Simulation summary

Crystal & Space group & System & Method & Remark & ¹⁷⁷Hf Fermi contact hyperfine interaction [MHz] & ¹⁷⁷Hf anisotropic hyperfine parameter b (A∥ = a + 2b) [MHz] \\
\hline
orthorhombic HfO2 & Pca21 & W_Hf, charge -2, spin 1, about C1 symmetry, nucleus: Hf with 7 O at 2.06 to 2.21 Å, 3.45 Å from the atom with the most spin & r2SCAN on HSE06 geometries & hardly checked against measurements for such a metal; this charge is never the stable one; the electron may be partly the host's own; the isotropic part lacks core polarization & 6.39 & 0.21 \\